DFT results

Formula & Case & Functional & Net spin on all the As atoms [electrons] & Net spin on all the Cr atoms [electrons] & Net spin on all the Ga atoms [electrons] \\
\hline
zinc-blende GaAs & $\mathrm{Cr_{Ga}}$, S = 3/2 center, net charge 0, symmetry ~C3v & PBEsol on HSE06 geometries & -0.37 & 3.25 & 0.13 \\